First-principles data

When BiS3Sc in P21/m is calculated with BEEF-vdW (remark: doubtful: it includes the strain energy of another functional's geometry), the formation energy is -1.2 eV per atom.
When a Li dopant on a Mg site in LaMg4Zn8 in C2/m (1 out of 8) is calculated with HSE06 hybrid DFT, the substitution energy is -0.1 eV.
When a B dopant on an O site (next to 1 Mg and 3 Nb) in Mg3Nb6O11 in P-3m1 (1 out of 22) is calculated with HSE06 hybrid DFT, the calculated gap between filled and empty levels is 0.000 eV.
When Al2Pd5 in C2/c is calculated with BEEF-vdW (remark: doubtful: it includes the strain energy of another functional's geometry), the formation energy is -0.6 eV per atom.
When Ca8Pd6Sr in R-3 is calculated with PET-OMat-S (machine-learned potential), the bulk modulus is 38 GPa.
We ran BLYP on a (10-11)-oriented surface of Cu2Ir3 in R-3m (t_film = 6.9 Å) and found that its density of states within about 0.2 eV of the Fermi level is 1.120 states/eV per atom.
When the (110) surface of Mg3AuZn2 in P4/mmm (9.3 Å film) is calculated with WC (remark: doubtful: the cells may differ in a second way, such as a distortion that only some of them made, so their differences needn't come from the stated change), the work function is 4.0 eV.
When a (100) surface slab of Ag3AuBa3 (roughly 11 angstroms thick, using the ordered phase's crystallographic axes) is calculated with DFT (PBEsol), the calculated band gap is 0.0 eV.
We ran HSE06 hybrid DFT on AsCaP2 in P-1 and found that its shear modulus (Hill average) is 31.47 GPa, its Young's modulus (Hill average) is 78.66 GPa, its Poisson's ratio (Hill average) is 0.250, its longitudinal speed of sound in a polycrystal is 5.253 km/s, its transverse speed of sound in a polycrystal is 3.034 km/s and its elastic Debye temperature is 360.7 K.
When a two-dimensional (2D) nanosheet of MoSe8TiZr2 in C2/m (layer number N = 1) is calculated with HSE06 hybrid DFT (remark: doubtful), the density of states within about 0.2 eV of the Fermi level is 0.424 states/eV per atom.
We ran DFT-LDA on a (001)-oriented surface of Au3V in P4/nmm (t_film = 13.3 Å) and found that its calculated band gap is 0.0 eV.
We ran r2SCAN+D3(BJ)-ATM+SOC on 1T'-tantalum ditelluride and found that its density of states within about 0.4 eV of the Fermi level is 0.371 states/eV per atom.
When an Y dopant on a Sc site in Mg7Sc in Fm-3m (1 out of 8) is calculated with HSE06 hybrid DFT, the substitution energy is 0.0 eV.
When Pb substituting for Sn in ZrRhSn in P-62c (1 in 12) is calculated with SevenNet-0 (machine-learned potential), the substitution energy is 1.0 eV.
When a neutral Ba monovacancy in AsBaCu in P63/mmc (24-atom supercell) is calculated with r2SCAN meta-GGA, the mean outward shift of the defect site's first shell of neighbours is -0.024 Å and the largest shift of a host atom is 0.068 Å.
We ran SevenNet-0+D3(BJ) (machine-learned potential) on an In dopant on a Zn site (site 1 of 5) in CdSSe5Zn5 in P3m1 (1 out of 15) and found that its substitution energy is 0.5 eV.
We ran r2SCAN+rVV10 on a neutral Cd vacancy in PbCdSTe in Pmm2 (32-atom cell, from the pure elements) (remark: doubtful: a reported test of magnetic order or of stability may not show what is said of it) and found that its formation energy is 1.0 eV.
As measured, undoped Mg2SiO4 (forsterite, Pnma) has a band gap of 8.7 eV (300 K, normal-incidence specular reflectance). We ran optB88-vdW on a Sn dopant on a Mg site (site 2 of 3) in wadsleyite (magnesium orthosilicate) (1 out of 16) and found that its calculated widest gap near the Fermi level is 2.813 eV and its calculated gap between filled and empty levels is 2.813 eV.
When LaP2Sc in R-3m is calculated with WC, the calculated band gap is 0.0 eV.
When the (11-20) surface of CaPdCuZn in R3m (4.3 Å film) is calculated with r2SCAN meta-GGA, the density of states within about 0.2 eV of the Fermi level is 0.385 states/eV per atom.
When ordered Zn0.5Cd0.5SnAs2 in P1 is calculated with MACE-MPA-0 (machine-learned potential), the volume is 28 Å³ per atom.
We ran DFT-LDA on Sc5GeTe4 in I4/m and found that its density of states within about 0.2 eV of the Fermi level is 0.661 states/eV per atom.
When a (11-20)-oriented surface of AsB4P2Sb in R3m (t_film = 5.1 Å) is calculated with PET-OMat-S (machine-learned potential), the surface energy is 1.3 J/m².
When a neutral As-on-Pd antisite in La2PdAs2 in P63/mmc (30-atom cell, from the pure elements) is calculated with r2SCAN meta-GGA, the formation energy is 1.4 eV.